1. reaction of adsorbed hfac with adsorbed N2H4 to give adsorbed Hhfac and adsorbed NH2NH on Ir(100), Hhfac: hexafluoroacetylacetone (enol), hfac: hexafluoroacetylacetonate: RPBE//rev-vdW-DF2 activation barrier from the separately adsorbed reactants 0.59 eV
2. the reaction AlCl* + H* → Al* + HCl* on Al-terminated D023-ZrAl3(110): optB88-vdW//rev-vdW-DF2 (remark: the same calculation in rev-vdW-DF2 missed its lab check; only an estimate, as no saddle converged) activation barrier from the separately adsorbed reactants 1.93 eV
3. reaction Ru(hfac)2(CO)2* + O* → Ru(CF3C(O)CC(CF3)O)(hfac)(CO)2* + OH* on Ru(0001) precovered with 5.0 O per nm², 1.59 nm² cell, hfac: hexafluoroacetylacetonate: RPBE//rev-vdW-DF2 activation barrier from the separately adsorbed reactants 1.98 eV